Simulation summary

Crystal & Symmetry & System & Method & Remark & Result & experimental value \\
\hline
SnPbSSe & - & sheet, -0.75% biaxial strain in its plane & LDA & doubtful & ionization energy 4.76 eV & - \\
HfTi3O8 & P2 & - & r2SCANh & - & calculated direct band gap 3.981 eV & - \\
ordered Si$_{0.5}$Ge$_{0.5}$ & R3m & - & PBE & - & a-axis lattice constant 3.961 Å; lattice constant c 67.91 Å; ρ 3.806 g/cm^3; mean nearest-neighbour distance 2.413 Å; min. NN distance for Si 2.366 Å & - \\
tetragonal BaTiO3 & P4mm & +0.75% biaxial strain in the (001) plane & PBEsol & - & a-axis lattice constant 3.989 Å; lattice constant c 4.001 Å; ρ 6.082 g/cm^3; mean nearest-neighbour distance 2.098 Å; largest O–ligand distance in the first coordination shell 1.998 Å; out-of-plane strain ε$_⊥$ for the (001) orientation -0.880 % & unstrained BaTiO3 (P4mm): a = 4.01 Å, density 5.9 g/cm³ \\
cubic SrNbO$_3$ & - & - & PET-MAD-S 1.6 (machine-learned potential) & - & min. optical phonon freq. at Γ (imag. as negative) 91.64 cm-1 & - \\
CuSnO$_2$ & Imma & - & PBE & not the ground state & mean atomic volume 19.0 Å³/atom & - \\
FeCoB$_2$ & Amm2 & - & r²SCAN & - & net magnetic moment μ 0.27 μ_B/atom & - \\
CsAu & Pm$\bar{3}$m & -2.25% [111] uniaxial strain & LDA & without LO-TO splitting & ω$_{max}$(Γ) 77 cm-1 & - \\